{"compound": "oxygen vacancy with an added hydrogen atom near the interface of orthorhombic Hf₀.₅Zr₀.₅O₂(100) deposited on amorphous SiO₂", "system": "in o-Hf₀.₅Zr₀.₅O₂, 1.8 Å away from interface 1", "method": "r2SCAN", "remark": "one site in one model; not checked against measurements", "binding energy (positive if bound) relative to interstitial H 6.2 Å into the orthorhombic Hf0.5Zr0.5O2 (Fermi level at the CBM of orthorhombic Hf0.5Zr0.5O2) [eV]": 0.78}